Computed values

- cubic palladium(3 1 1) surface in Fm-3m, 10.5 Å film: optB88-vdW E_vac − E_F 5.23 eV; vs expt.: Pd (Fm-3m): work function 4.99 eV (Richardson value, thermionic emission)
- hexagonal ScRbO2 in P63/mmc: r2SCAN (remark: doubtful: it includes the strain energy of another functional's geometry) ΔH_f -2.94 eV per atom
- PtBiTe in P213, (001) surface, 10.2 Å film: PBEsol mean density of states in a window of roughly ±0.2 eV centred on E_F 0.482 states/eV per atom
- CaZrPt6 in P4/mmm, neutral Pt vacancy (next to 8 Pt and 4 Zr), 32-atom cell: PBE mean radial shift ⟨Δr⟩ of the defect's first neighbours (negative if inward) -0.052 Å, maximum displacement of a host atom from its unrelaxed position 0.054 Å
- ZnSiN2 in R3m, (11-20) surface, 9.3 Å film: LDA E_vac − E_VBM 5.59 eV
- hexagonal Sn4GaInP2 in P-6m2: PET-MAD-S 1.6 (machine-learned potential) mean atomic volume 24.1 Å³ per atom
- orthorhombic SnPbS2 in Amm2, neutral lead vacancy, 24-atom cell, from the pure elements: PET-OMat-S (machine-learned potential) E_f 1.79 eV
- CaF2-type cobalt disilicide(1 1 1) surface, 15.5 Å film: PBE specific surface energy 1.47 J m⁻²
- monoclinic Sb4Se3Te3(0 1 0) surface in C2/m, 4.2 Å film: PBEsol calculated lowest direct bandgap 1.385 eV
- InBF4 in Pnma, O substituting for F (site 3 of 3), 1 in 16: PBE (remark: doubtful) net μ_spin per cell 1 μB, largest local spin magnetic moment μ_spin 0.149 μB
- SnNiAu, (001)-oriented film, about 12 Å thick: AM05 calculated band gap 0.00 eV
- orthorhombic SnTiSe4(1 1 0) surface in Imma, 10.6 Å film: PET-OMat-S (machine-learned potential) specific surface energy 0.20 J m⁻²
- hexagonal Rh3LaB2 in P6/mmm, neutral lanthanum on the rhodium site, 36-atom cell, from the pure elements: r2SCAN E_f 3.38 eV
- orthorhombic PtCo2Fe in Pmmm: PBEsol net magnetic moment μ 1.56 μB/atom
- WGeSi in Cmcm, (001) surface, 9.3 Å film: PET-MAD-S 1.6 (machine-learned potential) specific surface energy 1.70 J m⁻²
- Sr3Ca3Au2ZnHg in Amm2: PW91 mean density of states in a window of roughly ±0.4 eV centred on E_F 0.698 states/eV per atom
- trigonal In2AsSb in P3m1, neutral arsenic on the antimony site, 36-atom cell: r2SCAN calculated gap between the highest occupied and lowest unoccupied levels 0.000 eV
- hexagonal FeNi(11-20) surface in P-6m2, 3.7 Å film: PBEsol ⟨d_NN⟩ 2.378 Å, slab thickness between the outermost nuclei 2.383 Å, shortest nearest-neighbor distance 2.338 Å
- trigonal WTiC(11-20) surface in P3m1, 7.5 Å film: PET-OMAD-S (machine-learned potential) specific surface energy 3.57 J m⁻²
- rhombohedral InYSSe2 in R3m: GLLB-SC electron effective mass 0.64 m_0
- orthorhombic lanthanum nickel carbide(0 1 0) surface in Amm2, 6.9 Å film: vdW-DF-cx (remark: doubtful: it includes the strain energy of another functional's geometry) specific surface energy 2.12 J m⁻²
- monoclinic Ge5Si in P21: PBEsol lattice constant a 5.649 Å, unit-cell parameter b 5.648 Å, c 8.892 Å
- HgGeBr6, ultrathin sheet: PBE+D3 electron affinity (EA) 5.26 eV
- wurtzite silicon carbide, neutral silicon vacancy, under +1.5% of biaxial strain in the (0001) plane, 36-atom cell, C-rich: PBE+D4 (remark: doubtful: it includes the strain energy of another functional's geometry) E_f 7.10 eV
- orthorhombic MoW2Ta in Cmm2: PBEsol lowest optical phonon frequency at Γ (imaginary shown as negative) 91.47 cm-1
- hexagonal WHfN2 in P-6m2, carbon dopant on a nitrogen site, 1 in 18: PBE mean density of states in a window of roughly ±0.4 eV centred on E_F 0.320 states/eV per atom
- tetragonal dimanganese antimonide(1 0 0) surface in P4/nmm, 5.8 Å film: LDA (remark: not the ground state) E_vac − E_F 4.20 eV
- ZrSn2Se6 in C2/m, sheet, 1 layer: rev-vdW-DF2 electron affinity (EA) 5.81 eV
- monoclinic Ge2SSe in P21/m: PBE direction-averaged hole mass m_h (harmonic mean) 0.480 m_0
- orthorhombic MoWGeSi3(0 1 0) surface in Amm2, 6.8 Å film: r2SCAN E_vac − E_F 4.29 eV
- orthorhombic TiZrN(1 0 0) surface in Pmn21, 7.8 Å film: PBEsol mean density of states in a window of roughly ±0.2 eV centred on E_F 0.819 states/eV per atom
- hcp iridium(11-20) surface, 5.5 Å film: PBE ⟨d_NN⟩ 2.625 Å, slab thickness between the outermost nuclei 3.840 Å, shortest nearest-neighbor distance 2.625 Å